Simulation summary

Ca4H3F5 (P-43m) / DFT-HSE06 (remark: doubtful: it includes the strain energy of another functional's geometry) / mixing enthalpy with respect to Fm-3m CaF<sub>2</sub> and Fm-3m CaH<sub>2</sub> 7.930 meV atom⁻¹